crystal, symmetry, case, theory, remark, result
Sc2IrAgAl4, Amm2, -1% biaxial strain in the (010) plane, MACE-MPA-0 (machine-learned potential), -, strain energy Es 1.861 meV atom⁻¹; average in-plane stress (σxx + σyy)/2 (tensile > 0) -1.733 GPa
orthorhombic TaW3Cu2, "Cmmm, No. 65", "+3% [010] uniaxial strain, lateral dimensions fixed", EAM (force field), doubtful: it relaxed to a cell whose proportions differ from the given one's by over 8%, strain energy Es 13.42 meV atom⁻¹; axial stress under uniaxial loading (tensile positive) 9.140 GPa
cubic RhNi7, "Fm-3m, No. 225", (001) plane strained biaxially by -2.4%, DFT (LDA), -, strain energy Es 12.85 meV atom⁻¹; average in-plane stress (σxx + σyy)/2 (tensile > 0) -8.483 GPa
tetragonal Co2Sn3, "P-4c2, No. 116", (001) plane strained biaxially by +2%, DFT-PBEsol, doubtful, strain energy Es 8.838 meV atom⁻¹
triclinic C4H5NO4Se, "P-1, No. 2", [010] axis strained uniaxially by +2.4%, rVV10, doubtful: a label or description may not fit the structure that was computed, strain energy Es 0.144 meV atom⁻¹; axial stress under uniaxial loading (tensile positive) 0.192 GPa
orthorhombic Nb2VNi, "Ama2, No. 40", [010] axis strained uniaxially by -0.8%, PET-MAD-S 1.6 (machine-learned potential), -, strain energy Es 0.418 meV atom⁻¹; axial stress under uniaxial loading (tensile positive) -1.164 GPa
hexagonal SrAg4Zn, "P-6m2, No. 187", (0001) plane strained biaxially by +1%, DFT-PBEsol, -, strain energy Es 1.318 meV atom⁻¹; average in-plane stress (σxx + σyy)/2 (tensile > 0) 1.064 GPa
Cs2NiBrCl5, I4mm, +2.4% biaxial strain in the (001) plane, PET-OMat-S (machine-learned potential), -, strain energy Es 1.866 meV atom⁻¹; average in-plane stress (σxx + σyy)/2 (tensile > 0) 0.379 GPa
monoclinic La4AgS7, "C2/m, No. 12", (010) plane strained biaxially by +1.2%, PET-OMat-S (machine-learned potential), -, strain energy Es 2.031 meV atom⁻¹; average in-plane stress (σxx + σyy)/2 (tensile > 0) 1.051 GPa
rhombohedral RbErS2, "R-3m, No. 166", [1-100] axis strained uniaxially by +2%, SevenNet-0 (machine-learned potential), -, strain energy Es 2.108 meV atom⁻¹; axial stress under uniaxial loading (tensile positive) 1.266 GPa
orthorhombic Co5Al7, "Amm2, No. 38", [100]–[010] shear strain: +3%, MEAM (force field), -, strain energy Es 4.177 meV atom⁻¹; τ 3.402 GPa
alpha-germanium(II) sulfide, -, [100]–[010] shear strain: +1.8%, vdW-DF2, -, strain energy Es 0.145 meV atom⁻¹; τ 0.116 GPa
Cu2CdSnSeTe3, Cm, -1% uniaxial strain along [100], MACE-MPA-0 (machine-learned potential), -, strain energy Es 0.398 meV atom⁻¹; axial stress under uniaxial loading (tensile positive) -0.428 GPa
tetragonal Ba2IrO4, "I4/mmm, No. 139", (001) plane strained biaxially by +1%, PET-OMat-S (machine-learned potential), -, strain energy Es 2.110 meV atom⁻¹; average in-plane stress (σxx + σyy)/2 (tensile > 0) 2.020 GPa
cubic ZrFeCo4, "F-43m, No. 216", (001) plane strained biaxially by -1.2%, DFT (LDA), -, strain energy Es 3.608 meV atom⁻¹; average in-plane stress (σxx + σyy)/2 (tensile > 0) -4.171 GPa
monoclinic MnFeCo3PtNi2, "P2/m, No. 10", "+3.6% biaxial strain in (001), no Poisson relaxation", PET-OMat-S (machine-learned potential), -, strain energy Es 36.96 meV atom⁻¹; average in-plane stress (σxx + σyy)/2 (tensile > 0) 12.77 GPa
monoclinic CaGa4O7, "C2/c, No. 15", [010] axis strained uniaxially by +0.5%, GFN1-xTB (tight binding), -, strain energy Es 0.115 meV atom⁻¹; axial stress under uniaxial loading (tensile positive) 0.545 GPa
In4GaN5, I-4, +2.4% biaxial strain in the (001) plane, DFT-r2SCAN, -, strain energy Es 7.869 meV atom⁻¹; average in-plane stress (σxx + σyy)/2 (tensile > 0) 3.478 GPa
MgZnGa2Al2O8, Imm2, -1.5% biaxial strain in the (001) plane, SevenNet-l3i5 (machine-learned potential), -, strain energy Es 3.257 meV atom⁻¹; average in-plane stress (σxx + σyy)/2 (tensile > 0) -3.447 GPa
rhombohedral ThBi, "R-3m, No. 166", [0001] axis strained uniaxially by +1%, DFT-PBEsol, doubtful, strain energy Es 0.778 meV atom⁻¹
orthorhombic Co3Pd4Ni, "Pmm2, No. 25", [010] axis strained uniaxially by -0.5%, EAM (force field), -, strain energy Es 0.185 meV atom⁻¹; axial stress under uniaxial loading (tensile positive) -0.903 GPa
monoclinic NbP2 (niobium diphosphide), "C2/m, No. 12", (010) plane strained biaxially by -1%, DFT-HSE06, -, strain energy Es 4.513 meV atom⁻¹; average in-plane stress (σxx + σyy)/2 (tensile > 0) -5.008 GPa
wurtzite-derived Mg2PN3, -, (100) plane strained biaxially by -2.4%, MACE-MPA-0 (machine-learned potential), -, strain energy Es 10.60 meV atom⁻¹; average in-plane stress (σxx + σyy)/2 (tensile > 0) -6.424 GPa
rhombohedral HgB2GeO6, "R-3, No. 148", (11-20) plane strained biaxially by -0.75%, DFT-PBEsol, -, strain energy Es 0.907 meV atom⁻¹; average in-plane stress (σxx + σyy)/2 (tensile > 0) -1.864 GPa